Calculated properties

r2SCAN predicts that MnFe₂Ga₃ (No. 65) has a states at the Fermi level per eV per atom of its element (Mn 3d) of 0.51, a states at the Fermi level per eV per atom of its element (Fe 3d) of 0.68, a states at the Fermi level per eV per atom of its element (Ga 4s) of 0.014 and a states at the Fermi level per eV per atom of its element (Ga 4p) of 0.17. r2SCAN+rVV10 gives Ca₂InGaSe₅ (No. 36) an energy above hull of 37 meV/atom, a cohesive energy of 4.01 eV/atom and a density of 4.99 g/cm³.